First-principles data

Compound; Case; Theory; Theoretical VBM–CBM gap [eV]
HfTa₂Nb₂; (0001) slab, around 10 Å in thickness, indices relative to the ordered structure's axes, outermost Ta exchanged for V; HSE06; 0.00